Simulation summary

formula	theory	remark	result
a-(Ta$_{2}$O$_{5}$)$_{0.25}$(SiO$_{2}$)$_{0.395}$(ZrO$_{2}$)$_{0.289}$(Y$_{2}$O$_{3}$)$_{0.066}$	r2SCAN+rVV10	a learned potential made the glass	harmonic heat capacity (500 K) 0.477 J/(g K); harmonic heat capacity (600 K) 0.497 J/(g K)
a-Ga$_{25}$Ge$_{40}$Se$_{35}$ (at.%)	r2SCAN+rVV10	a learned potential made the glass	harmonic heat capacity (500 K) 0.329 J/(g K); harmonic heat capacity (600 K) 0.332 J/(g K)
a-(SiO$_{2}$)$_{0.895}$(Y$_{2}$O$_{3}$)$_{0.072}$(La$_{2}$O$_{3}$)$_{0.033}$	r2SCAN+rVV10	a learned potential made the glass	harmonic heat capacity (500 K) 0.799 J/(g K); harmonic heat capacity (600 K) 0.848 J/(g K)
a-(HfO$_{2}$)$_{0.633}$(TiO$_{2}$)$_{0.256}$(La$_{2}$O$_{3}$)$_{0.111}$	r2SCAN+rVV10	a learned potential made the glass	harmonic heat capacity (100 K) 0.137 J/(g K); harmonic heat capacity (150 K) 0.205 J/(g K); harmonic heat capacity (200 K) 0.257 J/(g K); harmonic heat capacity (250 K) 0.295 J/(g K); harmonic heat capacity (300 K) 0.324 J/(g K); harmonic heat capacity (400 K) 0.359 J/(g K)
a-(SiO$_{2}$)$_{0.767}$(Al$_{2}$O$_{3}$)$_{0.111}$(ZrO$_{2}$)$_{0.122}$	r2SCAN+rVV10	a learned potential made the glass	harmonic heat capacity (500 K) 0.888 J/(g K); harmonic heat capacity (600 K) 0.942 J/(g K)
amorphous Sn49In31Al20 oxide	r2SCAN+rVV10	a learned potential made the glass	harmonic heat capacity (500 K) 0.477 J/(g K); harmonic heat capacity (600 K) 0.494 J/(g K)
a-Ge$_{32}$Si$_{33}$Te$_{35}$ (at.%)	r2SCAN+rVV10	a learned potential made the glass	harmonic heat capacity (500 K) 0.312 J/(g K); harmonic heat capacity (600 K) 0.315 J/(g K)
Cu$_{50}$Nb$_{12.5}$Ni$_{12.5}$Ti$_{12.5}$Zr$_{12.5}$ amorphous alloy	r2SCAN meta-GGA	a learned potential made the glass	harmonic heat capacity (100 K) 0.233 J/(g K); harmonic heat capacity (150 K) 0.294 J/(g K); harmonic heat capacity (200 K) 0.322 J/(g K); harmonic heat capacity (250 K) 0.337 J/(g K); harmonic heat capacity (300 K) 0.345 J/(g K); harmonic heat capacity (400 K) 0.354 J/(g K)
a-W$_{56}$Si$_{5}$N$_{39}$ (at.%)	r2SCAN meta-GGA	a learned potential made the glass	harmonic heat capacity (500 K) 0.207 J/(g K); harmonic heat capacity (600 K) 0.213 J/(g K)
a-Si$_{83}$N$_{17}$ (2.543 g/cm3)	r2SCAN+rVV10	a learned potential made the glass	harmonic heat capacity (100 K) 0.267 J/(g K); harmonic heat capacity (150 K) 0.430 J/(g K); harmonic heat capacity (200 K) 0.556 J/(g K); harmonic heat capacity (250 K) 0.650 J/(g K); harmonic heat capacity (300 K) 0.718 J/(g K); harmonic heat capacity (400 K) 0.805 J/(g K)
a-Si$_{0.76}$B$_{0.24}$O$_{0.94}$N$_{0.63}$	r2SCAN+rVV10	a learned potential made the glass	harmonic heat capacity (500 K) 1.01 J/(g K); harmonic heat capacity (600 K) 1.09 J/(g K)
a-Si$_{0.88}$Zr$_{0.12}$O$_{0.88}$N$_{0.75}$	r2SCAN+rVV10	a learned potential made the glass	harmonic heat capacity (100 K) 0.193 J/(g K); harmonic heat capacity (150 K) 0.330 J/(g K); harmonic heat capacity (200 K) 0.451 J/(g K); harmonic heat capacity (250 K) 0.555 J/(g K); harmonic heat capacity (300 K) 0.642 J/(g K); harmonic heat capacity (400 K) 0.772 J/(g K)
a-As$_{26}$Te$_{50}$Se$_{24}$ (at.%)	r2SCAN+rVV10	a learned potential made the glass	harmonic heat capacity (100 K) 0.191 J/(g K); harmonic heat capacity (150 K) 0.216 J/(g K); harmonic heat capacity (200 K) 0.227 J/(g K); harmonic heat capacity (250 K) 0.233 J/(g K); harmonic heat capacity (300 K) 0.236 J/(g K); harmonic heat capacity (400 K) 0.239 J/(g K)
a-Zr$_{0.87}$Sc$_{0.13}$O$_{0.79}$N$_{0.76}$	r2SCAN+rVV10	a learned potential made the glass	harmonic heat capacity (500 K) 0.525 J/(g K); harmonic heat capacity (600 K) 0.542 J/(g K)
a-Al$_{0.52}$B$_{0.48}$O$_{0.61}$N$_{0.59}$	r2SCAN+rVV10	a learned potential made the glass	harmonic heat capacity (100 K) 0.220 J/(g K); harmonic heat capacity (150 K) 0.390 J/(g K); harmonic heat capacity (200 K) 0.550 J/(g K); harmonic heat capacity (250 K) 0.690 J/(g K); harmonic heat capacity (300 K) 0.809 J/(g K); harmonic heat capacity (400 K) 0.991 J/(g K)
amorphous 51B$_{2}$O$_{3}$·40BaO·9Al$_{2}$O$_{3}$	r2SCAN+rVV10	a learned potential made the glass	harmonic heat capacity (100 K) 0.244 J/(g K); harmonic heat capacity (150 K) 0.335 J/(g K); harmonic heat capacity (200 K) 0.411 J/(g K); harmonic heat capacity (250 K) 0.477 J/(g K); harmonic heat capacity (300 K) 0.533 J/(g K); harmonic heat capacity (400 K) 0.623 J/(g K)
W$_{58}$Al$_{21}$Zr$_{21}$ amorphous alloy (at.%)	r2SCAN meta-GGA	a learned potential made the glass	harmonic heat capacity (500 K) 0.185 J/(g K); harmonic heat capacity (600 K) 0.186 J/(g K)
a-Zr$_{50}$Al$_{19}$N$_{31}$ (at.%)	r2SCAN meta-GGA	a learned potential made the glass	harmonic heat capacity (100 K) 0.190 J/(g K); harmonic heat capacity (150 K) 0.272 J/(g K); harmonic heat capacity (200 K) 0.325 J/(g K); harmonic heat capacity (250 K) 0.360 J/(g K); harmonic heat capacity (300 K) 0.383 J/(g K); harmonic heat capacity (400 K) 0.410 J/(g K)
a-Si$_{45}$As$_{25}$Se$_{30}$ (at.%)	r2SCAN+rVV10	a learned potential made the glass	harmonic heat capacity (500 K) 0.431 J/(g K); harmonic heat capacity (600 K) 0.438 J/(g K)
a-(Al$_{2}$O$_{3}$)$_{0.404}$(La$_{2}$O$_{3}$)$_{0.211}$(B$_{2}$O$_{3}$)$_{0.14}$(SiO$_{2}$)$_{0.246}$	r2SCAN+rVV10	a learned potential made the glass	harmonic heat capacity (100 K) 0.212 J/(g K); harmonic heat capacity (150 K) 0.324 J/(g K); harmonic heat capacity (200 K) 0.416 J/(g K); harmonic heat capacity (250 K) 0.491 J/(g K); harmonic heat capacity (300 K) 0.551 J/(g K); harmonic heat capacity (400 K) 0.637 J/(g K)
a-(TiO$_{2}$)$_{0.693}$(Ta$_{2}$O$_{5}$)$_{0.196}$(Al$_{2}$O$_{3}$)$_{0.111}$	r2SCAN+rVV10	a learned potential made the glass	harmonic heat capacity (500 K) 0.566 J/(g K); harmonic heat capacity (600 K) 0.589 J/(g K)
a-(Y$_{2}$O$_{3}$)$_{0.37}$(SiO$_{2}$)$_{0.37}$(TiO$_{2}$)$_{0.164}$(HfO$_{2}$)$_{0.096}$	r2SCAN+rVV10	a learned potential made the glass	harmonic heat capacity (100 K) 0.197 J/(g K); harmonic heat capacity (150 K) 0.301 J/(g K); harmonic heat capacity (200 K) 0.381 J/(g K); harmonic heat capacity (250 K) 0.441 J/(g K); harmonic heat capacity (300 K) 0.487 J/(g K); harmonic heat capacity (400 K) 0.548 J/(g K)
a-Ge$_{43}$Te$_{17}$S$_{40}$ (at.%)	r2SCAN+rVV10	a learned potential made the glass	harmonic heat capacity (100 K) 0.233 J/(g K); harmonic heat capacity (150 K) 0.289 J/(g K); harmonic heat capacity (200 K) 0.321 J/(g K); harmonic heat capacity (250 K) 0.339 J/(g K); harmonic heat capacity (300 K) 0.350 J/(g K); harmonic heat capacity (400 K) 0.362 J/(g K)
a-Si$_{0.61}$Y$_{0.39}$O$_{1.45}$N$_{0.24}$	r2SCAN+rVV10	a learned potential made the glass	harmonic heat capacity (500 K) 0.708 J/(g K); harmonic heat capacity (600 K) 0.746 J/(g K)
a-Ge$_{18}$Te$_{72}$Se$_{10}$ (at.%)	r2SCAN+rVV10	a learned potential made the glass	harmonic heat capacity (100 K) 0.177 J/(g K); harmonic heat capacity (150 K) 0.198 J/(g K); harmonic heat capacity (200 K) 0.207 J/(g K); harmonic heat capacity (250 K) 0.212 J/(g K); harmonic heat capacity (300 K) 0.215 J/(g K); harmonic heat capacity (400 K) 0.217 J/(g K)
amorphous Fe76Y10Co8B6	r2SCAN meta-GGA	a learned potential made the glass	harmonic heat capacity (100 K) 0.243 J/(g K); harmonic heat capacity (150 K) 0.323 J/(g K); harmonic heat capacity (200 K) 0.364 J/(g K); harmonic heat capacity (250 K) 0.388 J/(g K); harmonic heat capacity (300 K) 0.402 J/(g K); harmonic heat capacity (400 K) 0.417 J/(g K)
a-Ge$_{44}$Si$_{21}$Te$_{23}$Se$_{12}$ (at.%)	r2SCAN+rVV10	a learned potential made the glass	harmonic heat capacity (100 K) 0.203 J/(g K); harmonic heat capacity (150 K) 0.250 J/(g K); harmonic heat capacity (200 K) 0.276 J/(g K); harmonic heat capacity (250 K) 0.291 J/(g K); harmonic heat capacity (300 K) 0.300 J/(g K); harmonic heat capacity (400 K) 0.311 J/(g K)
Fe$_{56}$Hf$_{18}$Ta$_{10}$Si$_{16}$ amorphous alloy (at.%)	r2SCAN meta-GGA	a learned potential made the glass	harmonic heat capacity (500 K) 0.281 J/(g K); harmonic heat capacity (600 K) 0.284 J/(g K)
a-Ga$_{12}$Ge$_{25}$Se$_{63}$ (at.%)	r2SCAN+rVV10	a learned potential made the glass	harmonic heat capacity (100 K) 0.219 J/(g K); harmonic heat capacity (150 K) 0.265 J/(g K); harmonic heat capacity (200 K) 0.289 J/(g K); harmonic heat capacity (250 K) 0.301 J/(g K); harmonic heat capacity (300 K) 0.308 J/(g K); harmonic heat capacity (400 K) 0.316 J/(g K)
Fe$_{56}$Ti$_{20}$B$_{24}$ amorphous alloy (at.%)	r2SCAN meta-GGA	a learned potential made the glass	harmonic heat capacity (100 K) 0.239 J/(g K); harmonic heat capacity (150 K) 0.347 J/(g K); harmonic heat capacity (200 K) 0.414 J/(g K); harmonic heat capacity (250 K) 0.456 J/(g K); harmonic heat capacity (300 K) 0.485 J/(g K); harmonic heat capacity (400 K) 0.519 J/(g K)
amorphous Zn65Zr28Ga7 oxide	r2SCAN+rVV10	a learned potential made the glass	harmonic heat capacity (100 K) 0.220 J/(g K); harmonic heat capacity (150 K) 0.319 J/(g K); harmonic heat capacity (200 K) 0.394 J/(g K); harmonic heat capacity (250 K) 0.447 J/(g K); harmonic heat capacity (300 K) 0.486 J/(g K); harmonic heat capacity (400 K) 0.533 J/(g K)
Co$_{84}$Hf$_{16}$ amorphous alloy (at.%)	r2SCAN meta-GGA	a learned potential made the glass; some cells are partly ordered	harmonic heat capacity (500 K) 0.311 J/(g K); harmonic heat capacity (600 K) 0.314 J/(g K)